Task: estimate the BEEF-vdW result for neutral antisite Pd on the Pt sublattice (site 4 of 4) in Pt9Pd2Sb (P4/mmm) (simulation box of 24 atoms).
Answer: density of states within about 0.4 eV of the Fermi level 1.195 states/eV per atom

Task: estimate the r2SCAN result for CrIr4Rh2Pd (P-4m2) (remark: doubtful).
Answer: net moment 0.0 μB/atom

Q: What does MACE-MPA-0 (machine-learned potential) give for Pt2NiCu3 (I4_1/amd) (remark: without LO-TO splitting)?
A: The top optical phonon is 214 cm-1.

Task: estimate the r2SCAN result for Pt incorporated on the Ag sublattice in Ca2AgIn (Fm-3m) (substitution level 1/8).
Answer: substitution energy -0.9 eV

Task: estimate the PBEsol result for cubic K3Bi (Fm-3m).
Answer: calculated widest gap near the Fermi level 0.258 eV and calculated gap between filled and empty levels 0.258 eV

Task: estimate the LAK result for HfGeO4 (Cmmm) (remark: doubtful: it includes the strain energy of another functional's geometry).
Answer: energy of formation -2.8 eV/atom

Task: estimate the PET-OMat-S (machine-learned potential) result for the (010) surface of GaAlB2P4 (Cm) (3.5 Å film).
Answer: surface energy 0.7 J/m2

Task: estimate the PET-OMAD-S (machine-learned potential) result for Pb3Hg3SeTe4S (Cm).
Answer: bulk modulus 29 GPa

Task: estimate the HSE06+D3 result for ordered SnS1.5Te0.5 (C2/m).
Answer: mean spacing of the layers 6.390 Å

Q: What does HSE06 give for Au6Ag5In (001) (Immm) (d_slab = 18.2 Å)?
A: The calculated band gap is 0.0 eV.

Task: estimate the r2SCAN result for MoBiO4 (Pnc2).
Answer: energy of formation -1.7 eV/atom

Task: estimate the LAK result for Sr2Sn3O8 (C2/m).
Answer: energy of formation -2.4 eV/atom

Q: What does r2SCAN+D3(BJ) give for ordered ZrI0.5Cl0.5Br2 (Amm2)?
A: The volume is 32 Å³/atom.

Q: What does HSE06 give for Co incorporated on the Cu sublattice in CuMoO4-III (P-1) (substitution level 1/4) (remark: not the ground state; doubtful)?
A: The calculated widest gap near the Fermi level is 2.135 eV.

Task: estimate the r2SCAN+rVV10 result for a neutral Ba-site vacancy in Ba4BiP (P4/mmm) (24-atom simulation cell, with respect to the elemental phases).
Answer: defect formation energy 1.0 eV

Q: What does HSEsol give for Rh5NiIn6 (001) (P2/m) (d_slab = 13.7 Å) (remark: doubtful: the k-mesh, or the interpolation on it, may be too coarse)?
A: The work function is 4.7 eV.

Q: What does r2SCAN give for La2YGa6 (R-3m)?
A: The density is 6.321 g/cm³, the mean distance to the nearest neighbour is 2.725 Å, the lattice constant a is 7.377 Å, the lattice constant c is 13.13 Å, the mean distance from La to its 12 nearest neighbours is 3.293 Å and the mean distance from Y to its 12 nearest neighbours is 3.288 Å.

Task: estimate the PET-MAD-S 1.6 (machine-learned potential) result for Nb incorporated on the Pt sublattice (site 1 of 2) in SnPt3Se8 (P-3m1) (substitution level 1/9) (remark: doubtful: it includes the strain energy of another functional's geometry).
Answer: substitution energy -0.6 eV

Task: estimate the HSE06 result for La incorporated on the Ba sublattice in Ba2Zn6Sn3 (P31m) (substitution level 1/6).
Answer: substitution energy -0.4 eV

Q: What does r2SCAN give for BaIr2As2 (100) (I4/mmm) (d_slab = 6.1 Å)?
A: The work function is 3.9 eV.

Task: estimate the r2SCAN+rVV10 result for Tl2ReCl2Br4 (C2/m) (remark: not the ground state).
Answer: net moment 0.3 μB/atom

Task: estimate the HSE06 result for KRbTiBrCl5 (Imm2).
Answer: calculated band gap 3.2 eV

Q: What does r2SCAN+rVV10 give for the (100) surface of ScNiCu (Cmcm) (7.9 Å film)?
A: The surface energy is 2.0 J/m2.

Task: estimate the LAK result for Hf incorporated on the Pd sublattice in B2 PdAl (12.5% Hf doping).
Answer: density of states within about 0.4 eV of the Fermi level 0.311 states/eV per atom

Task: estimate the LDA result for a neutral As interstitial in InGaAsSb (Pmm2) (24-atom cell, from the pure elements) (remark: doubtful: it includes the strain energy of another functional's geometry).
Answer: defect formation energy 2.1 eV

Task: estimate the r2SCAN result for the (001) surface of Y6CoBr10 (P-1) (8.4 Å film).
Answer: ionization energy 4.2 eV

Task: estimate the PBEsol result for Nb2CN (100) (Imm2) (d_slab = 4.5 Å).
Answer: work function 4.0 eV

Q: What does PBEsol give for a neutral Al vacancy (site 2 of 8) in Al8N7P (Cm) (32-atom cell, from the pure elements)?
A: The defect formation energy is 4.0 eV.

Q: What does LDA give for Cs2KMoBr4Cl2 (I4/mmm)?
A: The volume is 31 Å³/atom.

Task: estimate the LDA result for Cl incorporated on the O sublattice (site 1 of 4) in Rb2Se2O7 (C2/c) (substitution level 1/28) (remark: doubtful).
Answer: calculated widest gap near the Fermi level 1.685 eV

Task: estimate the SevenNet-0 (machine-learned potential) result for Ti5Fe4Rh (P4/mmm).
Answer: energy of formation -0.5 eV/atom

Task: estimate the PBEsol result for Ba incorporated on the La sublattice (next to 12 Ge) in La2IrGe3 (P6/mmm) (substitution level 1/8).
Answer: substitution energy 1.1 eV